Ta3WTi2C6 (P-1), neutral C vacancy (next to 3 Ta and 3 Ti), 24-atom cell, from the pure elements
functional: PET-OMAD-S (machine-learned potential)
formation energy: 0.76 eV

In4Ga4PSb7 (Pm), neutral P-on-Sb antisite (site 4 of 7), 32-atom cell, from the pure elements
functional: PET-MAD-S 1.6 (machine-learned potential)
formation energy: -0.12 eV

monoclinic TlRbS₅ (#8), neutral Tl vacancy, 28-atom simulation cell, with respect to the elemental phases
functional: MACE-MPA-0 (machine-learned potential)
formation energy: 0.83 eV

orthorhombic Ba₂Se₃ (#36), neutral native Se interstitial, selenium-rich, 30 atoms/cell
functional: r2SCAN meta-GGA
formation energy: -0.08 eV

MnFe2PtNi2 (P4mm), neutral Fe vacancy (next to 4 Fe, 4 Ni and 4 Pt), 54-atom cell, from the pure elements
functional: r2SCAN meta-GGA
remark: not the ground state
formation energy: 1.54 eV

monoclinic Sn₃TiS₄Te₄ (#8), neutral S vacancy (site 3 of 3), 24-atom simulation cell, with respect to the elemental phases
functional: rev-vdW-DF2
remark: doubtful: it includes the strain energy of another functional's geometry
formation energy: 0.38 eV

rhombohedral CdMg₂TeO₆ (#146), neutral Cd vacancy, 40-atom simulation cell, with respect to the elemental phases
functional: r2SCAN meta-GGA
formation energy: 6.05 eV

hexagonal Al₂NiTi₆ (#189), neutral Ti vacancy (13-fold site), 27-atom simulation cell, with respect to the elemental phases
functional: PET-OMat-S (machine-learned potential)
formation energy: 2.47 eV

tetragonal Cs₂Cd₂AsBi (#99), neutral As vacancy, 24-atom simulation cell, with respect to the elemental phases
functional: HSE06 hybrid DFT
remark: doubtful: it includes the strain energy of another functional's geometry
formation energy: 2.31 eV

orthorhombic WTi₃Si₈ (#21), neutral Si vacancy (next to 5 Si, 3 Ti and 2 W), 24-atom simulation cell, with respect to the elemental phases
functional: HSE06 hybrid DFT
remark: doubtful: it includes the strain energy of another functional's geometry
formation energy: 2.16 eV

AgCr4AlS8 (F-43m), neutral Cr vacancy, 28-atom cell, from the pure elements
functional: GGA-PBEsol
remark: not the ground state
formation energy: 3.03 eV

orthorhombic In₅Rh₆La (#65), neutral In vacancy (site 3 of 3), 36-atom simulation cell, with respect to the elemental phases
functional: HSE06 hybrid DFT
remark: doubtful: it includes the strain energy of another functional's geometry
formation energy: 2.74 eV

orthorhombic Sc₄AsBi₃ (#65), neutral Bi vacancy (site 2 of 2), 32-atom simulation cell, with respect to the elemental phases
functional: r2SCAN+SOC
remark: doubtful: it includes the strain energy of another functional's geometry
formation energy: 2.82 eV

Pb8S5Se3 (Pmm2), neutral Se vacancy (site 1 of 3), 32-atom cell, from the pure elements
functional: r2SCAN meta-GGA
formation energy: 2.48 eV

cubic VAg₃Se₄ (#215), neutral Se-on-Ag antisite, 32-atom simulation cell, with respect to the elemental phases
functional: MACE-MPA-0 (machine-learned potential)
formation energy: 0.94 eV

CsCuF3 (I4/mcm), neutral Cu vacancy, 30-atom cell, from the pure elements
functional: DFT-LDA
remark: doubtful: it includes the strain energy of another functional's geometry
formation energy: 1.88 eV